Calculated properties

Task: estimate the HSE06 hybrid DFT result for the Si-Ta pair (Si_Hf–Ta_Hf) in o-hafnium oxide [Pca2_1, #29] (ground-state structure at each charge state q) (remark: not checked against measurements).
Answer: trace of the relaxation volume tensor for q = +1, EF at the VBM -2.5 Å^3, relaxation volume ΔV_rel of the +1 charge state, Fermi energy at the conduction band edge -1.1 Å^3, strain derivative of the defect formation energy, dE_f/dε, for biaxial tension in the (001) plane, q = +1, EF at the VBM -51 meV/% and strain sensitivity of the charged-state formation energy at the VBM, q = +1, uniaxial tensile stress along [100], signed per unit tensile strain -97 meV/%

Q: What does DD-r²SCAN give for Bi on Si's site next to In on Si's site in diamond cubic Si [Fd-3m] (in its lowest form at each charge)?
A: The Ω_rel at q = 0 is 25.9 Å^3, the slope of the defect formation energy versus biaxial strain in the (001) plane (tensile positive) for charge state 0 is -203 meV/%, the strain sensitivity of the defect formation energy under [110] uniaxial tensile stress, signed minimum over orientations (q = 0) is -100 meV/% and the dE_f/dε for uniaxial stress ∥ [110] (ε > 0 in tension, q = 0, max. over orientations) is -89 meV/%.

Task: estimate the HSE06 hybrid DFT result for the Fe-O pair (Fe_Ga–O_N) in hexagonal gallium nitride (ground-state structure at each charge state q) (remark: not checked against measurements).
Answer: Ω_rel at q = 0 2.7 Å^3, slope of the defect formation energy versus biaxial strain in the (001) plane (tensile positive) for charge state 0 -68 meV/%, strain sensitivity of the defect formation energy under [100] uniaxial tensile stress, signed minimum over orientations (q = 0) -25 meV/% and dE_f/dε for uniaxial stress ∥ [100] (ε > 0 in tension, q = 0, max. over orientations) -22 meV/%